With DFT-HSE06, we obtain for a hafnium-for-yttrium substitution in cubic yttrium oxide (space group Ia-3) (most stable geometry for each charge state) (remark: its two charges lie on unlike sites or axes; not checked against measurements) a transition level above valence band (+1/0) of 5.20 eV, a pressure coefficient of the transition level's height above the valence band (+1/0) of 19 meV/GPa and a pressure coefficient of the transition level's depth below the conduction band (+1/0) of 10 meV/GPa.
With ωB97M-V//ωB97X-D3(BJ), we obtain for the gas-phase bond fission of AlCl2(NSi2H6) yielding AlCl(NSi2H6) + Cl (remark: not checked against measurements) a bond dissociation energy at 0 K of 5.12 eV.
With r2SCAN+rVV10//rev-vdW-DF2, we obtain for the elementary step SiH3OH* + * → SiH2OH* + H* on Mo(111) (remark: the same calculation in rev-vdW-DF2 missed its lab check; it probably has a faster way to split) an activation barrier from the adsorbed reactant of 0.02 eV and an energy of the transition state relative to the gas-phase reactant of -2.06 eV.
With rev-vdW-DF2//r2SCAN+rVV10, we obtain for the reaction C2H5O* + H* → EtOH at a full inhibitor layer of ethanol (bound by EtOH + OH* → C2H5O* + H2O; 3.4 per nm²) on OH-terminated amorphous SiO2 (4.1 OH nm⁻²) (slab cell with a surface area of 1.45 nm²) (remark: r2SCAN+rVV10 missed its lab check on layers' densities and losses; one patch of a glass that a learned potential made; the slab has a lower form) a reaction energy (to the separated products) of 2.04 eV.
Calculations on the reaction COOH* → CO2* + H* on Si-terminated TaSi2(10-12) with harmonic transition-state theory on optB88-vdW//rev-vdW-DF2 (remark: the same calculation in rev-vdW-DF2 missed its lab check on barriers) yield a log10 of the forward rate constant in s⁻¹ (200 °C) of 7.3, a log10 of the forward rate constant in s⁻¹ (300 °C) of 8.3 and a log10 of the forward rate constant in s⁻¹ (400 °C) of 9.0.
Calculations on Sb on Al's site in alpha-Al2O3 (space group R-3c) (charge +1, spin 1/2, about C3 symmetry, nucleus: Al with 6 O at 1.84 to 1.98 Å, 3.25 Å from the atom with the most spin, mean of 3 alike) with r2SCAN on HSE06 geometries (remark: this charge is never the stable one) yield a quadrupole coupling eQVzz/h of ²⁷Al of 2.46 MHz and a net spin on the atom (in its Voronoi cell) of 0.000 electrons.
With optB88-vdW//r2SCAN+rVV10, we obtain for the reaction imidazole → C3H3N2* + H* (by C-H scission, on the surface's metal atoms) on bare TiN(100) slab (slab cell with a surface area of 1.16 nm²) (remark: not checked against measurements; its electronic state is in doubt) a reaction energy (from the separated reactants to the adsorbed products) of -0.80 eV.
Calculations on an oxygen monovacancy adjacent to a nitrogen-for-oxygen substitution in monoclinic gallium oxide (spin-1/2 complex with charge 0 and roughly Cs symmetry, on one O site with 3 bonds to Ga averaging 1.91 Å and another with 4 averaging 2.01 Å) with PBEsol on HSE06 geometries (remark: this charge is never the stable one) yield a net spin on all the Ga atoms of 0.60 electrons, a net spin on all the N atoms of 0.03 electrons and a net spin on all the O atoms of 0.37 electrons.
With DFT-r2SCAN, we obtain for a vanadium-for-gallium substitution in IGZO (space group P2/m) (Ga and Zn ordered in rows, charge +2, atom: Ga with 5 O at 1.87 to 2.09 Å, 3.3 Å from the defect) a Bader charge of Ga (ground state) of 1.93 e and a change in the Bader charge of Ga (from the perfect crystal) of 0.00 e.
Calculations on tetragonal (P4mm) BaTiO3(001) sandwiched between SrO-terminated SrRuO3(001) electrodes under short-circuit conditions (TiO2-terminated film of 25 cation planes, cubic perovskite SrRuO3 electrodes coherently strained to the film, sharp interfaces, monodomain) with TASK on r2SCAN+rVV10 geometries (remark: the same calculation in HSE06 missed its lab check; a band edge is near the Fermi level in r2SCAN+rVV10, so carriers may spill into the film) yield an electron barrier (interface that the polarization points away from) of 1.39 eV, an electron barrier (interface that the polarization points toward) of 0.37 eV, a hole barrier (interface that the polarization points away from) of 1.22 eV and a hole barrier (interface that the polarization points toward) of 2.24 eV.
Calculations on the initial uptake of bis(cyclopentadienyl)cobalt after the inhibitor aniline (100 Pa; a layer with a one-molecule gap in each cell wherever it stays) on clean Co(0001) compared with amorphous SiO2 with an OH density of 4.1 nm⁻² (under 10 Pa of precursor) with transition-state theory on r2SCAN+rVV10 (no better than guessing on published processes) (remark: this method missed its lab check on sticking probabilities; first steps on ideal surfaces, not a film's selectivity; one patch of a glass that a learned potential made; the slab has a lower form; this approach missed its lab check on selectivity; uptake on Co(0001) is rough) yield a log10 of the uptake rate on Co(0001) over that on SiO2 (150 °C) of 5.8, a log10 of the uptake rate on Co(0001) over that on SiO2 (250 °C) of 5.3 and a log10 of the uptake rate on Co(0001) over that on SiO2 (350 °C) of 5.0.
Calculations on gaseous Sn(OEt)2 with PBE0-D3(BJ) yield a shortest Sn-O distance (centre to ligand) of 1.966 Å, a longest Sn-O distance (centre to ligand) of 1.987 Å, an intrinsic atomic orbital charge on the central Sn of 0.95 e and a Bader charge on the central Sn of 1.30 e.
Calculations on Mo3S4 (space group R-3) (r2SCAN-optimized geometry) with LAK yield a product ρλ of resistivity and mean free path (constant mean free path, along a) of 40.1 ×10⁻¹⁶ Ω m², a product ρλ of resistivity and mean free path (constant mean free path, along c) of 33.5 ×10⁻¹⁶ Ω m² and a product ρλ of resistivity and mean free path (constant mean free path, from the conductivity's mean over directions) of 37.6 ×10⁻¹⁶ Ω m².
Calculations on a full inhibitor layer of butylamine (bound by BuNH2 → C4H10N* + ½ H2) on clean ruthenium (0001) surface (1.57 nm² periodic slab, molecular surface concentration 2.5 nm⁻²) with rev-vdW-DF2//r2SCAN+rVV10 (remark: r2SCAN+rVV10 missed its lab check on layers' densities and losses) yield a mean reaction energy per molecule of -0.93 eV and a reaction energy of putting back the most weakly held molecule of -0.69 eV.
With HSE06 on r2SCAN geometries, we obtain for an In atom (bonded to 6 O at 2.07 to 2.41 Å) in a-In-Ga-O (cation ratio In:Ga = 3:1) (quenched, defect-free, sample ID 4) (remark: such values missed their lab check, which had only other elements; a learned potential made the glass) a quadrupole coupling C_Q of ¹¹⁵In of -177 MHz.
With PBE0-D3(BJ)//ωB97X-D3(BJ), we obtain for the gas-phase dissociative electron attachment e⁻ + SnH2Et → SnHEt⁻ + H (remark: not checked against measurements) a thermochemical threshold energy at 0 K of 0.98 eV.
With PBEsol ΔSCF on r2SCAN+rVV10 geometries, we obtain for an Al atom (bonded to 3 N, and to 2 Ru and Al of the surface) of intact adsorbed Al(NMe2)3 on bare RuAl(110) (coverage 1.00 per nm²) (remark: not checked against measurements) a core-level Al 2p3/2 binding-energy shift (relative to Al bonded to 3 N in gaseous Al(NMe2)3, after adding the adsorbate-free surface's work function) of -0.51 eV.
With LAK on r2SCAN geometries, we obtain for an O atom (bonded to 4 Zn at 1.94 to 2.22 Å) in a-In-Zn-O (cation ratio In:Zn = 1:3) (quenched, defect-free, sample ID 2) (remark: such values missed their lab check; a learned potential made the glass) a quadrupole coupling C_Q of ¹⁷O of 2.85 MHz.
Calculations on nitrogen at an interstitial site in monoclinic zirconia (space group P2_1/c) (q = -1, 3-fold coordinated O site, host O–Zr bond lengths 2.05–2.16 Å) with DFT-r2SCAN (remark: such values missed their lab check, which had only other elements) yield an initial-state Zr 3d binding-energy shift from the perfect crystal (one atom 2.1 Å from the defect's centre) of -0.39 eV, an initial-state Zr 3d binding-energy shift from the perfect crystal (one atom 2.2 Å from the defect's centre, the lower in value of 2 sorts there) of -0.32 eV, an initial-state Zr 3d binding-energy shift from the perfect crystal (one atom 2.2 Å from the defect's centre, the higher in value of 2 sorts there) of -0.17 eV and an initial-state Zr 3d binding-energy shift from the perfect crystal (one atom 3.1 Å from the defect's centre) of -0.11 eV.
Calculations on a zero-bias MIM junction of FE Hf0.5Zr0.5O2(111) (Pca2_1) with Ru(0001) on both sides (6 cation planes thick, ordered alloy, at -2% biaxial strain, hcp Ru strained to fit the film, abrupt single-domain model, polarization counted from cubic fluorite, at the interface that the polarization points toward) with r2SCAN+rVV10 (remark: not checked against measurements) yield an areal density of contacts from the film's Hf to the electrode's Ru of 13.8 per nm², a shortest length of contacts from the film's Hf to the electrode's Ru of 2.98 Å and a mean length of contacts from the film's Hf to the electrode's Ru of 3.30 Å.
Calculations on a C atom (bonded to 3 H and C; one of 3 alike) of intact adsorbed GaEt3 on adsorbate-free Cu(111) (at a coverage of 1.14/nm²) with r2SCAN ΔSCF on r2SCAN+rVV10 geometries (remark: not checked against measurements) yield a core-level C 1s binding-energy shift (relative to C bonded to 3 H and C in gaseous GaEt3, after adding the adsorbate-free surface's work function) of -1.51 eV, an initial-state part of the C 1s shift (relative to C bonded to 3 H and C in gaseous GaEt3, after adding the adsorbate-free surface's work function) of 0.68 eV and a final-state (screening) part of the C 1s shift (relative to C bonded to 3 H and C in gaseous GaEt3, after adding the adsorbate-free surface's work function) of -2.19 eV.
With rev-vdW-DF2, we obtain for the band of the C-N stretch of NH bonded to C and Hf (mixed with the bend of CH bonded to two C; one mode per cell) at the reacting site after the step OH* + aniline → NHPh* + H2O on hydroxylated monoclinic HfO2(-111), with 2.3 terminal OH and 2.3 bridging OH per nm² (1.3 nm² cell) (remark: such values missed their lab check in r2SCAN+rVV10; the product may have lower forms) a harmonic wavenumber of 1242 cm-1.
Calculations on an anatase cell of 8 TiO2 units with 1 Sc and 1 Sb occupying Ti positions (most stable of the configurations tested, unstressed, monoclinic Cm) with r2SCAN+rVV10 (remark: not checked against measurements) yield an effective coordination number of Sc of 5.9, a largest displacement of Sc from its ideal site of 0.06 Å, a mean bond length of Sb of 1.972 Å, a shortest bond of Sb of 1.958 Å, an effective coordination number of Sb of 6 and a largest displacement of Sb from its ideal site of 0.04 Å.
With RPBE//rev-vdW-DF2, we obtain for H2* → 2 H* on I-precovered Ir(111) (6.8 I/nm²) (lateral cell area: 1.03 nm²) (remark: an adsorbed state may be short-lived; getting through the layer probably has a higher barrier; no saddle was found on the path) an energy of the proposed path's top above the adsorbed reactant of 0.45 eV.
With PBEsol on HSE06 geometries, we obtain for interstitial silicon adjacent to a substitutional germanium dopant in c-silicon (charge -1, spin 1/2, about Cs symmetry, nucleus: Si with 4 Si at 2.35 to 2.47 Å and 1 Ge at 2.53 Å, 2.53 Å from the atom with the most spin, mean of 2 alike) (remark: probably depends on the cell's size; sensitive to the k-mesh; the isotropic part lacks core polarization) an isotropic ²⁹Si hyperfine coupling a of 8.46 MHz and an axial ²⁹Si hyperfine coupling b (A∥ = a + 2b) of 0.33 MHz.
Calculations on cleavage of nitrogen from surface-bound CH3N, with CH3 and N both staying adsorbed, on tetragonal MoSi2(112) terminated by silicon with optB88-vdW//rev-vdW-DF2 (remark: not checked against measurements; the surface itself rearranges) yield a reaction energy (each species adsorbed separately) of -0.75 eV.
With DFT-r2SCAN, we obtain for a ruthenium-for-aluminum substitution in zinc-blende aluminum phosphide (space group F-43m) (remark: this charge state isn't settled) a Bader charge of the Ru atom (defect charge -1) of 0.17 e.
Calculations on halite-type AlN with lutetium replacing 25% of the host cations (cell and ions relaxed to zero stress, single Al36Lu12N48 SQS cell) with r2SCAN+rVV10 yield an effective coordination number of Al of 5.6, a mean bond length of Al of 2.066 Å, an effective coordination number of Lu of 5.8, a mean bond length of Lu of 2.234 Å, an effective coordination number of N of 5.5 and a mean bond length of N of 2.097 Å.
With scalar-relativistic CCSD(T), we obtain for an isolated pair of neutral S and Sn atoms (lowest electronic state found, head-on collision, by centre-of-mass energy) (remark: not checked against measurements) a distance of closest approach (at 1 eV) of 1.713 Å, a distance of closest approach (at 3 eV) of 1.660 Å, a distance of closest approach (at 10 eV) of 1.533 Å, a distance of closest approach (at 30 eV) of 1.335 Å, a distance of closest approach (at 100 eV) of 1.052 Å and a distance of closest approach (at 300 eV) of 0.808 Å.
Calculations on an O atom (bonded to 2 Zr at 2.02 to 2.12 Å and 1 Hf at 2.12 Å; 2.1 Å into the orthorhombic Hf0.5Zr0.5O2 from the interface) in a stack of orthorhombic Hf0.5Zr0.5O2(100) film on an amorphous Al2O3 substrate with r2SCAN ΔSCF on HSE06 geometries (remark: atoms' shifts narrowly missed their lab check; one small model of the interface; the alloy is an ordered stand-in) yield a core-level O 1s binding-energy shift (relative to the mean line inside the orthorhombic Hf0.5Zr0.5O2) of -0.32 eV.
Calculations on the cleavage of the Si–N bond of the silicon nitride cluster model Si(NHSiH3)(OH)2-NHSiH3 by HF in aqueous solution (explicit solvation by 3 further H2O, 1 mol dm⁻³ etchant, by an associative mechanism) with ωB97M-V/SMD//B3LYP-D4 (remark: this method missed its lab check; the change with temperature is unreliable; another path, with a much lower barrier, may be taken instead; ωB97M-V's Si-N barriers are far below those from measured etch rates) yield a Gibbs energy barrier at 80 °C (largest rise from the reactants or any minimum reached first) of 62.8 kJ/mol and a log10 of the Eyring rate per bond in s⁻¹ (80 °C, 1 mol/L of etchant) of 3.6.
With r2SCAN molecular dynamics, we obtain for one impact of a neutral 25 eV Ar atom on restructured a-Si3N4 with NH2 and NH (incident along the normal, aimed at a point 0.1 Å from the highest Si atom, on a line that passes 0.60 Å from H 0.7 Å above the top and 0.66 Å from N at the top, slab at 0 K, at the moment of the greatest force on the projectile) (remark: one trajectory, not a mean; a learned potential made the glass) a force on the projectile of 18.4 eV/Å, a distance from the projectile to the nearest N atom of 1.78 Å and a depth of the projectile (below the host's highest atom, negative above it) of -1.30 Å.